{"compound": "a-InGaZnO₄ at a low density of 5.24 g/cm³", "system": "Zn atom (bonded to 5 O at 1.99 to 2.19 Å) (the lower in coupling of 2 such), sample 5, generated by quenching, no defect introduced", "method": "r2SCAN with semicore states", "remark": "such values missed their lab check; a learned potential made the glass", "C_Q (e²qQ/h) of ⁶⁷Zn [MHz]": -17.6}
{"compound": "amorphous In-Ga-Zn-O (In:Ga:Zn = 2:1:3)", "system": "Zn atom (bonded to 4 O; 3.95 Å from the defect) at interstitial H (charge -1; as H on metal; nearest metals In at 1.7 Å, Ga at 2.6 Å, Zn at 2.7 Å, Ga at 2.8 Å and Zn at 3.1 Å)", "method": "LAK on r2SCAN geometries", "remark": "such values missed their lab check; a learned potential made the glass; usually not the lowest form at this charge; includes a lasting rearrangement of the glass", "C_Q (e²qQ/h) of ⁶⁷Zn [MHz]": 24.8}
{"compound": "amorphous In-Ga-Zn oxide (In:Ga:Zn = 1:2:1)", "system": "Zn atom (bonded to 5 O; 3.79 Å from the defect) at an O vacancy holding one H (charge -1; as H on metal; the missing O was bonded to 3 In and 1 Ga; nearest metals Ga at 2.3 Å, In at 2.3 Å, In at 2.4 Å, In at 2.5 Å and Zn at 3.1 Å)", "method": "HSE06 on r2SCAN geometries", "remark": "such values missed their lab check; a learned potential made the glass; it may ionize in a larger cell; metals trap two of the electrons, and in HSE06 such forms are almost never as stable as charge +1; includes a lasting rearrangement of the glass", "C_Q (e²qQ/h) of ⁶⁷Zn [MHz]": 22.0}
{"compound": "amorphous In-Ga-Zn-O (In:Ga:Zn = 1:3:6)", "system": "Zn atom (bonded to 4 O; 3.09 Å from the defect) at interstitial H (charge +1; as a hydroxyl; nearest metals Zn at 2.4 Å, Ga at 2.4 Å, Ga at 2.5 Å, Ga at 2.5 Å and Zn at 2.6 Å)", "method": "LAK on r2SCAN geometries", "remark": "such values missed their lab check; a learned potential made the glass; includes a lasting rearrangement of the glass", "C_Q (e²qQ/h) of ⁶⁷Zn [MHz]": -17.5}
{"compound": "amorphous In-Zn oxide (In:Zn = 1:1)", "system": "Zn atom (bonded to 4 O; 3.69 Å from the defect) at an O vacancy (charge 0; the missing O was bonded to 2 In and 1 Zn; nearest metals In at 1.7 Å, Zn at 1.7 Å, In at 1.8 Å, Zn at 3.4 Å and Zn at 3.5 Å)", "method": "r²SCAN", "remark": "such values missed their lab check; a learned potential made the glass", "C_Q (e²qQ/h) of ⁶⁷Zn [MHz]": -20.0, "EFG asymmetry parameter η": 0.50}
{"compound": "amorphous Ga-Zn-O with Ga:Zn = 1:1", "system": "Zn atom (bonded to 4 O; 3.55 Å from the defect) at an O vacancy holding two H (charge 0; as two H on metals; the missing O was bonded to 2 Ga and 1 Zn; nearest metals Ga at 1.8 Å, Zn at 1.9 Å, Ga at 2.2 Å, Zn at 3.2 Å and Ga at 3.2 Å)", "method": "HSE06 on r2SCAN geometries", "remark": "such values missed their lab check; a learned potential made the glass", "C_Q (e²qQ/h) of ⁶⁷Zn [MHz]": 17.3}
{"compound": "amorphous In-Ga-Zn-O (In:Ga:Zn = 1:1:4)", "system": "Zn atom (bonded to 4 O at 1.88 to 2.04 Å), sample 4, generated by quenching, no defect introduced", "method": "HSE06 on r2SCAN geometries", "remark": "such values missed their lab check; a learned potential made the glass", "C_Q (e²qQ/h) of ⁶⁷Zn [MHz]": 24.8}
{"compound": "amorphous In-Ga-Zn-O (In:Ga:Zn = 1:3:2)", "system": "Zn atom (bonded to 5 O at 2.02 to 2.22 Å), sample 7, generated by quenching, no defect introduced", "method": "LAK on r2SCAN geometries", "remark": "such values missed their lab check; a learned potential made the glass", "C_Q (e²qQ/h) of ⁶⁷Zn [MHz]": 9.6}